| compound | space group | system | theory | remark | result |
|---|---|---|---|---|---|
| RaMg2S3 | #71 | As substitutional on S (As_{S}) (6-fold site), 1-in-27 replacement | PBEsol | - | net spin magnetic moment per cell 1 μB; largest single-site spin moment (m_max) 0.399 μB |
| BaSrHfZrO6 | #4 | Sc substitutional on Ba (Sc_{Ba}), 1-in-4 replacement | r2SCAN | - | net spin magnetic moment per cell 0.999 μB; largest single-site spin moment (m_max) 0.485 μB |
| Ga7AlAsSb7 | #160 | neutral Al antisite on the Sb site (Al_{Sb}) (site 7 of 7), periodic cell with 48 atoms | PBEsol | doubtful: the moment doesn't fit the electron count, so bands are partly filled on this k-mesh | net spin magnetic moment per cell 0.654 μB; largest single-site spin moment (m_max) 0.055 μB |
| LiLa2FeO6 | #148 | In substitutional on Li (In_{Li}), 1-in-4 replacement | PBEsol | not the ground state | net spin magnetic moment per cell 10 μB; largest single-site spin moment (m_max) 1.935 μB |
| MgPb2SSe2 | #156 | neutral Pb antisite on the S site (Pb_{S}), periodic cell with 24 atoms | r2SCAN+rVV10 | doubtful: the moment doesn't fit the electron count, so bands are partly filled on this k-mesh | net spin magnetic moment per cell 1.889 μB; largest single-site spin moment (m_max) 0.675 μB |
| LiBa2AgP2 | #187 | Pd substitutional on Li (Pd_{Li}), 1-in-4 replacement | r2SCAN+rVV10 | doubtful | net spin magnetic moment per cell 0.333 μB; largest single-site spin moment (m_max) 0.096 μB |
| Na3AlAs2 | Ibam | neutral Al vacancy, 48-atom cell | r2SCAN | - | net spin magnetic moment per cell 3 μB; largest single-site spin moment (m_max) 0.337 μB |
| hexagonal diamond Si | #194 | Li on a lattice site (Li_{Si}), 1-in-48 replacement | MS-B86bl | doubtful: the moment doesn't fit the electron count, so bands are partly filled on this k-mesh | net spin magnetic moment per cell 1.501 μB; largest single-site spin moment (m_max) 0.115 μB |
| ordered Cd0.75Zn0.25S | #9 | neutral missing Zn atom (v_{Zn}), periodic cell with 32 atoms | GAM | doubtful: the moment doesn't fit the electron count, so bands are partly filled on this k-mesh | net spin magnetic moment per cell 1.843 μB; largest single-site spin moment (m_max) 0.252 μB |
| stannite-type Cu2CdSnSe4 | - | Ru substitutional on Sn (Ru_{Sn}), 1-in-4 replacement | SOGGA | doubtful | net spin magnetic moment per cell 0.220 μB; largest single-site spin moment (m_max) 0.082 μB |
| Fr2GeP2 | #72 | Nb substitutional on Ge (Nb_{Ge}), 10% Nb doping | PBEsol | - | net spin magnetic moment per cell 1 μB; largest single-site spin moment (m_max) 0.388 μB |
| Y6NiI10 | P-1 | Ti substituting for Y (site 1 of 3), 1 in 12 | AM05 | - | net spin magnetic moment per cell 1 μB; largest single-site spin moment (m_max) 0.974 μB |
| BiIn3Se6 | P21/m | Sn substituting for In (site 2 of 3), 1 in 12 | BEEF-vdW | doubtful | net spin magnetic moment per cell 0.334 μB; largest single-site spin moment (m_max) 0.063 μB |
| Hf2Co2Pt2ZnAl | #115 | Cu substitutional on Zn (Cu_{Zn}), 1-in-4 replacement | r2SCAN | doubtful | net spin magnetic moment per cell 11 μB |
| CaO2 | C2/c | Y substituting for Ca, 12.5% Y | HSE06 | - | net spin magnetic moment per cell 1 μB; largest single-site spin moment (m_max) 0.225 μB |
| Li3TaO4 | #217 | Zn substitutional on Li (Zn_{Li}), 1-in-12 replacement | r2SCAN+rVV10 | - | net spin magnetic moment per cell 1 μB; largest single-site spin moment (m_max) 0.410 μB |